DFT results

compound & method & remark & result \\
\hline
pseudomorphic Al on Au(110) & r2SCAN+rVV10 & this method missed its lab check on wetting & ΔE_f (ML 3) per atom vs. unstrained bulk metal -0.19 eV; energy to add 2 monolayers together from the unstrained bulk metal, per cell with one atom in each -0.63 eV \\
pseudomorphic Cu overlayer on Ni(110) & r2SCAN+rVV10 & this method missed its lab check on wetting & ΔE_f (ML 3) per atom vs. unstrained bulk metal -0.01 eV \\